With HSE06, we obtain for an interstitial H atom in rutile titania in P4_2/mnm (charge 0, spin 1/2, about C1 symmetry, nucleus: Ti with 6 O at 1.88 to 2.02 Å, 2.83 Å from the atom with the most spin) (remark: hardly checked against measurements for such a metal; much of the isotropic part may be the PAW potential's error; the orbital term is left out, and may be large) a principal ⁴⁷Ti hyperfine value (smallest in size) of -0.09 MHz, a principal ⁴⁷Ti hyperfine value (middle in size) of 2.91 MHz, a principal ⁴⁷Ti hyperfine value (largest in size) of 5.89 MHz and a core-polarization part of the isotropic ⁴⁷Ti hyperfine coupling of 6.62 MHz.
Calculations on substitutional Ti on the Si site in disilicon dinitride oxide in Cmc2_1 (charge -2, spin 1, about C1 symmetry, nucleus: Ti with 1 O at 1.91 Å and 3 N at 2.05 to 2.08 Å, part of the defect and with the most spin) with HSE06 (remark: transition-metal guests' couplings missed their lab check; this charge is never the stable one; the ground state is unsure; much of the isotropic part may be the PAW potential's error; the orbital term is left out, and may be large) yield a principal ⁴⁷Ti hyperfine value (smallest in size) of 23.5 MHz, a principal ⁴⁷Ti hyperfine value (middle in size) of 30.5 MHz, a principal ⁴⁷Ti hyperfine value (largest in size) of 44.3 MHz and a core-polarization part of the isotropic ⁴⁷Ti hyperfine coupling of 48.0 MHz.